DFT results

* Nb₃Al₂C (0 0 1) (P4₁32), 3.5 Å film: DFT-r2SCAN average nearest-neighbor distance 2.278 Å, film thickness t from the outermost nuclear positions 2.592 Å, minimum nearest-neighbour distance 2.044 Å
* Ge₂Bi₂S₅ (P3̄m1), freestanding sheet, 1 layer: DFT (LDA) (remark: doubtful: it includes the strain energy of another functional's geometry) formation enthalpy -0.36 eV/atom
* Ba₂LaTaO₆ (R3̄), Ir_Ta defect, 1 in 4: DFT-HSE06 calculated widest band gap in the vicinity of the Fermi level 2.227 eV, calculated gap between the highest occupied and lowest unoccupied levels 1.400 eV, net μ_spin per cell 2 Bohr magnetons, largest local magnetic moment (spin contribution) 1.095 Bohr magnetons
* SrAu₄In (F4̄3m), K_Sr defect, 25% K: DFT-PBEsol (remark: doubtful: the k-mesh, or the interpolation on it, may be too coarse) reflectance (589 nm) 67.29 %, index of refraction n for 589 nm light 1.841, extinction coefficient κ (λ = 589 nm) 3.800
* CsTlZn2Sb2 (P-3m1), (11-20) surface, 4.5 Å film: DFT-PBEsol ionization potential (IP) 3.94 eV
* ordered Mn₃Si₀.₇₅Ge₀.₂₅ (Pm3̄m): DFT-PBEsol (remark: doubtful) formation enthalpy -0.33 eV/atom
* Ca₂HgBr₆ (C2/m), neutral V_Ca defect, 27-atom cell: r2SCAN+D4 net μ_spin per cell 2 Bohr magnetons, largest local magnetic moment (spin contribution) 0.337 Bohr magnetons
* ScClI₂ (C2/m): PET-OMat-S+D3(BJ) (machine-learned potential) B_0 13 GPa